First-principles data

Mg2Cu3PtZn6 (space group Imm2)
functional: PBEsol
remark: doubtful
mixing energy relative to MgPt2Zn3 and MgCu2Zn3 in the P6/mmm structure: -9.197 meV atom⁻¹